First-principles data

With GGA-PBE, we obtain for a neutral In vacancy (site 1 of 5) in Al1 In5 N6 [#156] (36-site supercell) a total magnetic moment per cell of 2.999 Bohr magnetons and a highest spin moment of any atom of 0.492 Bohr magnetons.

With r²SCAN, we obtain for a neutral Al vacancy (site 3 of 6) in Al3 As2 Sb1 [#156] (48-site supercell) (remark: doubtful: the moment doesn't fit the electron count, so bands are partly filled on this k-mesh) a total magnetic moment per cell of 0.778 Bohr magnetons and a highest spin moment of any atom of 0.071 Bohr magnetons.

With GGA-PBEsol, we obtain for a neutral Y vacancy in P4 Tl1 Y3 Zn1 [#215] (36-site supercell) (remark: doubtful: the moment doesn't fit the electron count, so bands are partly filled on this k-mesh) a total magnetic moment per cell of 0.789 Bohr magnetons and a highest spin moment of any atom of 0.028 Bohr magnetons.

Calculations on a C-on-N substitution (next to 6 In) in Al1 In1 N3 Sc1 [#164] (substitution level 1/24) with GGA-PBE (remark: doubtful) yield a total magnetic moment per cell of 0.375 Bohr magnetons and a highest spin moment of any atom of 0.102 Bohr magnetons.

Calculations on a Cl-on-S substitution in a sheet of S1 Se1 Sn1 (14.3% Cl doping) with GGA-PBEsol (remark: doubtful) yield a total magnetic moment per cell of 0.398 Bohr magnetons and a highest spin moment of any atom of 0.018 Bohr magnetons.

Calculations on a Te-on-Cl substitution in lithium zinc chloride (Li2ZnCl4) [#141] (substitution level 1/16) with GGA-PBE (remark: doubtful) yield a total magnetic moment per cell of 0.357 Bohr magnetons and a highest spin moment of any atom of 0.086 Bohr magnetons.

Calculations on a neutral Si vacancy (site 3 of 3) in C5 Hf2 Si3 [#156] (30-site supercell) with GGA-PBEsol yield a total magnetic moment per cell of 1.997 Bohr magnetons and a highest spin moment of any atom of 0.234 Bohr magnetons.

Calculations on a Ga-on-Sn substitution in vacancy-ordered double perovskite rubidium hexachlorostannate(IV) (substitution level 1/4) with GGA-PBE (remark: doubtful: the moment doesn't fit the electron count, so bands are partly filled on this k-mesh) yield a total magnetic moment per cell of 0.510 Bohr magnetons and a highest spin moment of any atom of 0.031 Bohr magnetons.

With GGA-PBEsol, we obtain for a neutral S-on-Pb antisite in galena (lead sulphide) (32-site supercell) a total magnetic moment per cell of 2 Bohr magnetons and a highest spin moment of any atom of 0.533 Bohr magnetons.

With LAK, we obtain for a neutral P vacancy in boron monophosphide (BP) [#194] (48-site supercell) (remark: doubtful: the moment doesn't fit the electron count, so bands are partly filled on this k-mesh) a total magnetic moment per cell of 0.852 Bohr magnetons and a highest spin moment of any atom of 0.081 Bohr magnetons.

Calculations on a neutral Al vacancy (site 2 of 2) in defect chalcopyrite cadmium aluminum sulfide [#82] (35-site supercell) with GGA-PBEsol yield a total magnetic moment per cell of 3 Bohr magnetons and a highest spin moment of any atom of 0.353 Bohr magnetons.

Calculations on a neutral Pb-on-S antisite (4-fold site) in Pb1 S2 Zn1 [#186] (32-site supercell) with PBEsol0 (remark: doubtful) yield a total magnetic moment per cell of 0.500 Bohr magnetons and a highest spin moment of any atom of 0.060 Bohr magnetons.

Calculations on Ta substituting for Ti in tetragonal PbTiO3 [P4mm] (25% Ta) with GGA-PBE (remark: doubtful) yield a total magnetic moment per cell of 0.156 Bohr magnetons and a highest spin moment of any atom of 0.049 Bohr magnetons.

With WC, we obtain for a neutral Mg vacancy in MgO [Fm-3m] (32-atom cell) (remark: doubtful: the moment doesn't fit the electron count, so bands are partly filled on this k-mesh) a total magnetic moment per cell of 1.782 Bohr magnetons and a highest spin moment of any atom of 0.152 Bohr magnetons.

With GGA-PBEsol, we obtain for As substituting for S (site 2 of 3) in Sn2S3Se [Imm2] (1 in 12) (remark: doubtful) a total magnetic moment per cell of 0.329 Bohr magnetons and a highest spin moment of any atom of 0.068 Bohr magnetons.

With revPBE+D3, we obtain for an Al-on-Ge substitution in Ge1 N4 Si2 [#11] (substitution level 1/4) (remark: doubtful) a total magnetic moment per cell of 0.017 Bohr magnetons and a highest spin moment of any atom of 0.006 Bohr magnetons.

With GGA-PBEsol, we obtain for a P-on-Se substitution in α-cadmium indium selenide (substitution level 1/16) a total magnetic moment per cell of 0.998 Bohr magnetons and a highest spin moment of any atom of 0.293 Bohr magnetons.

With GGA-PBEsol, we obtain for a neutral N vacancy (site 8 of 8) in GeHf5N8 [Pm] (28-atom cell) (remark: doubtful) a total magnetic moment per cell of 0.332 Bohr magnetons and a highest spin moment of any atom of 0.047 Bohr magnetons.

Calculations on a neutral Si vacancy (site 1 of 2) in Hf1 O8 Si2 Zr1 [#82] (24-site supercell) with PW91 yield a total magnetic moment per cell of 4 Bohr magnetons and a highest spin moment of any atom of 0.586 Bohr magnetons.

Calculations on a neutral Cd vacancy in monteponite (cadmium monoxide) (32-site supercell) with GGA-PBE yield a total magnetic moment per cell of 2.027 Bohr magnetons and a highest spin moment of any atom of 0.180 Bohr magnetons.

Calculations on a Sb-on-S substitution in sulvanite-type copper tantalum sulfide [#215] (substitution level 1/16) with SCAN (remark: doubtful: the moment doesn't fit the electron count, so bands are partly filled on this k-mesh) yield a total magnetic moment per cell of 0.550 Bohr magnetons and a highest spin moment of any atom of 0.065 Bohr magnetons.

Calculations on a P-on-Se substitution in ordered AlTe0.5Se0.5 [#186] (substitution level 1/8) with rev-vdW-DF2 (remark: doubtful: the moment doesn't fit the electron count, so bands are partly filled on this k-mesh) yield a total magnetic moment per cell of 0.556 Bohr magnetons and a highest spin moment of any atom of 0.056 Bohr magnetons.

Calculations on Mo substituting for V (8-fold site) in LiV2O5 [Pnma] (1 in 8) with GGA-PBEsol yield a total magnetic moment per cell of 5 Bohr magnetons and a highest spin moment of any atom of 1.094 Bohr magnetons.

Calculations on B substituting for C (site 1 of 7) in 21R-SiC [R3m] (14.3% B) with r²SCAN (remark: doubtful) yield a total magnetic moment per cell of 0.180 Bohr magnetons and a highest spin moment of any atom of 0.076 Bohr magnetons.

With HSE, we obtain for Ta substituting for Os in pyrite-type OsS2 [Pa-3] (25% Ta) (remark: doubtful) a total magnetic moment per cell of 0.407 Bohr magnetons and a highest spin moment of any atom of 0.162 Bohr magnetons.

With GGA-PBE, we obtain for a Te-on-Cl substitution in a sheet of scandium trichloride (ScCl3) (substitution level 1/24) a total magnetic moment per cell of 1 Bohr magnetons and a highest spin moment of any atom of 0.489 Bohr magnetons.

Calculations on a N-on-O substitution (site 4 of 4) in BST 50/50 (BaSrTi2O6) [#99] (8.33% N doping) with GGA-PBEsol yield a total magnetic moment per cell of 1 Bohr magnetons and a highest spin moment of any atom of 0.406 Bohr magnetons.

With LAK, we obtain for a B-on-C substitution in β-pearl ash (25% B doping) a total magnetic moment per cell of 1 Bohr magnetons and a highest spin moment of any atom of 0.302 Bohr magnetons.

Calculations on a neutral S vacancy (site 2 of 5) in Hf3 S5 Se3 Zr1 [#6] (24-site supercell) with DFT-LDA (remark: doubtful: the moment doesn't fit the electron count, so bands are partly filled on this k-mesh) yield a total magnetic moment per cell of 1.523 Bohr magnetons and a highest spin moment of any atom of 0.334 Bohr magnetons.

Calculations on a neutral Li vacancy in Li6VCl8 [Fm-3m] (30-atom cell) with GGA-PBE yield a total magnetic moment per cell of 5 Bohr magnetons and a highest spin moment of any atom of 2.642 Bohr magnetons.

With GGA-PBEsol, we obtain for a neutral Sc vacancy (site 1 of 2) in Ga1 In1 O8 Sc2 Zn2 [#8] (28-site supercell) a total magnetic moment per cell of 3 Bohr magnetons and a highest spin moment of any atom of 0.511 Bohr magnetons.

With optB86b-vdW, we obtain for Bi substituting for Hf in Mg2GeHfO6 [R3] (1 in 4) a total magnetic moment per cell of 0.998 Bohr magnetons and a highest spin moment of any atom of 0.164 Bohr magnetons.